DFT results

Compound	Space group	System	Theory	Remark	Result
the reaction Ru(dmbd)(CO)3* → Ru(dmbd)(CO)2* + CO* on Al-terminated RuAl(100) precovered with 4.3 C2H5 per nm²	-	1.61 nm² cell, dmbd: 2,3-dimethylbutadiene	optB88-vdW//rev-vdW-DF2	the same calculation in rev-vdW-DF2 missed its lab check on clean surfaces' barriers; the saddle has no imaginary mode on a rigid slab	barrier height from the adsorbed reactant to the transition state 1.12 eV; transition-state energy referenced to the vapor-phase reactant 0.32 eV
abstraction reaction ReCl5 + CH3 → ReCl4 + CH3Cl in the gas phase	-	-	ωB97X-D3(BJ)	-	298 K reaction entropy at 1 bar 22.9 J/(mol K); reaction zero-point energy change ΔE_ZPE 16.3 kJ/mol
wurtzite GaN	#186	Ca dopant on a Ga site, charge +1, spin 1, about Cs symmetry, nucleus: N with 3 Ga at 1.96 to 1.98 Å and 1 Ca at 2.26 Å, with the most spin, mean of 2 alike	HSE06	-	l = 1 component of the spin population in the atom's PAW sphere 0.492 electrons
single-silanol-terminated (101) surface of α-cristobalite SiO2 with a hydroxyl density of 4.9 nm⁻²	-	etch step (*O)SiF3 + HCl(g) + H2O(g) → *OH + H2O(g) + SiClF3(g) (HCl breaking the last Si-O back bond, with H2O as the proton's relay; once the site has reacted with 2 HF), in-plane cell area of 1.63 nm²	rev-vdW-DF2//r2SCAN+rVV10	r2SCAN+rVV10 missed its lab check on barriers; a higher saddle may lie on the way; the saddle covers only a later part of the step; the saddle covers only part of the step; the saddle may be that of another motion	activation energy of the reverse reaction starting from the adsorbed products 0.33 eV